Q: What does r2SCAN meta-GGA give for AgLa2Si3 in Fmmm?
A: The n(La 5d) per atom summed over filled states is 2.2, the EF-referenced center of mass of the occupied La 5d partial DOS is -2.25 eV, the n(La 4f) per atom summed over filled states is 0.1, the EF-referenced center of mass of the occupied La 4f partial DOS is -2.07 eV, the n(Ag 4d) per atom summed over filled states is 9.7 and the EF-referenced center of mass of the occupied Ag 4d partial DOS is -5.89 eV.

Task: estimate the r2SCAN meta-GGA result for AlZnMg2 in Amm2.
Answer: maximum ρλ over the transport axes 13.3 ×10⁻¹⁶ Ω m²

Task: estimate the r2SCAN meta-GGA result for Pt7Ca10Si3 in P63/mcm.
Answer: real part of the dielectric function at 633 nm -8.1 and absorptive part ε2 of the complex permittivity for 633 nm light 16

Task: estimate the r²SCAN+U result for WCaSbO6 in C2/c.
Answer: net magnetic moment μ 0.00 μB per atom

Q: What does r2SCAN meta-GGA give for Ca4ZrTi3Ge4O20 in P-1?
A: The B/G ratio is 1.87, the longitudinal speed of sound is 6.87 km/s, the transverse sound velocity is 3.84 km/s, the Debye velocity is 4.27 km/s, the Debye temperature (ΘD) is 550 K and the minimum lattice thermal conductivity is 1.5 W m-1 K-1.

Q: What does r2SCAN meta-GGA give for Ca4ZrTi3Si4O20 in P-1?
A: The energy above hull (E_hull) is 10 meV atom⁻¹, the E_coh is 6.58 eV/atom and the density is 3.64 g cm⁻³.

Task: estimate the r2SCAN meta-GGA result for Zn11CuSc in C2/m.
Answer: bare intraband plasma frequency ħω_p 5.71 eV, lowest of the three principal unscreened plasma energies 5.11 eV, lowest plasmon energy 12.52 eV, localized surface plasmon resonance quality factor −ε1/ε2 at 633 nm 0.07, total solar absorptance of an opaque surface 32 % and visible light transmittance of a 10 nm film 16 %

Task: estimate the r2SCAN meta-GGA result for Sr2Pt4Sn3Ge in P-4m2.
Answer: NN Pt–Ge separation 2.63 angstrom, NN Pt–Sn separation 2.63 angstrom and NN Sr–Sn separation 3.48 angstrom